Computed values

With revTPSS, we obtain for TiWMo2Al12 (P-1) a density of states within about 0.4 eV of the Fermi level of 0.317 states/eV per atom.

Calculations on the V_Pt (q = 0) defect in Pt (calculated in a cell of 27 atoms) with PBEsol yield a density of states within about 0.4 eV of the Fermi level of 1.435 states/eV per atom.

Calculations on the Mo_Ta (q = 0) defect (next to 6 N) in hexagonal TaMoCN (P-6m2) (calculated in a cell of 32 atoms) with r²SCAN yield a density of states within about 0.4 eV of the Fermi level of 0.384 states/eV per atom.

With BLYP, we obtain for the V_Ti (q = 0) defect in h-TiAl₂ (calculated in a cell of 36 atoms) a density of states within about 0.4 eV of the Fermi level of 0.504 states/eV per atom.